Calculated properties

crystal & method & result \\
\hline
NaF (100) on an AlN (10-10) substrate & r²SCAN+rVV10 & ideal work of separation 1.24 J/m2; shortest distance across the interface 1.83 Å; interface dipole -3.20 eV \\
Pnma BaI2(001) on Cmce Bi2TeO6(110) & r²SCAN+rVV10 & ideal work of separation 0.722 J/m2; shortest distance across the interface 2.61 Å; interface dipole -0.553 eV \\
Fm-3m NaCl(100) on Fm-3m BaTe(100) & r²SCAN+rVV10 & ideal work of separation 0.273 J/m2; shortest distance across the interface 3.21 Å; interface dipole -0.432 eV \\
Mg2GeO4 (110) on a Cu3TaSe4 (110) substrate & r²SCAN+rVV10 & ideal work of separation 1.34 J/m2; shortest distance across the interface 2.05 Å \\
Fm-3m VN(100) on Fm-3m Cu(100), fit 2 & r²SCAN+rVV10 & ideal work of separation 1.78 J/m2; shortest distance across the interface 2.05 Å; ΔΦ (film relative to the substrate) -0.761 eV \\
TaMoN (001) on a Mo (100) substrate & r²SCAN+rVV10 & ideal work of separation 4.66 J/m2; shortest distance across the interface 2.06 Å; ΔΦ (film relative to the substrate) -1.04 eV \\
SiO2 (001) [I-42d] on an In2S3 (001) substrate & r²SCAN+rVV10 & ideal work of separation 0.782 J/m2; shortest distance across the interface 2.02 Å; interface dipole 1.85 eV \\
Ca (111)/Ti-terminated Ti3AlC2 (0001) interface & r²SCAN+rVV10 & ideal work of separation 2.10 J/m2; work of adhesion (capped at twice the metal surface energy) 1.12 J/m2; angle of contact 0 degrees; film–substrate separation 2.93 Å \\
Na (110) on a Mo (110) substrate, lattice match 2 & r²SCAN+rVV10 & ideal work of separation 1.38 J/m2; shortest distance across the interface 2.99 Å; ΔΦ (film relative to the substrate) -1.77 eV \\
KPrO2 (10-14) on a WO3 (001) substrate & r²SCAN+rVV10 & ideal work of separation 0.477 J/m2; shortest distance across the interface 2.71 Å; interface dipole -2.43 eV \\
rhombohedral MoS2 (0001) on a GaAs (111)B substrate, lattice match 2 & r²SCAN+rVV10 & ideal work of separation 0.376 J/m2; shortest distance across the interface 2.46 Å; interface dipole -0.160 eV \\
R3m MoS2(0001) on R-3m GeSb2Te4(0001) & r²SCAN+rVV10 & ideal work of separation 0.277 J/m2; shortest distance across the interface 3.55 Å; interface dipole 0.190 eV \\